Simulation summary

DFT-HSE06 run on tetragonal PbTiO3 [P4mm, No. 99], hydrogen at an interstitial site (H(i)), with the pure elements as reservoirs (remark: a lower state may be missing; not checked against measurements) finished: formation energy with Fermi level in mid gap = 0.15 eV
DFT-HSE06 run on ordered Ga0.125Al0.875N [Cm, No. 8], argon at an interstitial site (Ar(i)), an ordered alloy, with the pure elements as reservoirs (remark: a lower state may be missing; not checked against measurements) finished: formation energy with Fermi level in mid gap = 9.78 eV, most stable charge with Fermi level in mid gap = 0.00 e, formation energy with Fermi level at valence band top (charge +4) = 6.43 eV, formation energy with Fermi level at valence band top (charge +2) = 7.38 eV, formation energy with Fermi level at valence band top (charge +1) = 8.57 eV, formation energy with Fermi level at valence band top (charge 0) = 9.78 eV
r2SCAN+rVV10 with HSE06 band edges run on 3R-MoS2 [R3m], I on S's site, on the 3a site with 3 Mo neighbours at a mean 2.40 Å, with the pure elements as reservoirs (remark: not converged with the cell's size; not checked against measurements) finished: formation energy with Fermi level in mid gap = 2.28 eV, most stable charge with Fermi level in mid gap = 1 e
rev-vdW-DF2 with HSE06 band edges run on Al7BN8 [Cm, No. 8], argon at an interstitial site (Ar(i)), an ordered alloy, with the pure elements as reservoirs (remark: a lower state may be missing; not checked against measurements) finished: formation energy with Fermi level in mid gap = 7.60 eV, most stable charge with Fermi level in mid gap = 0.00 e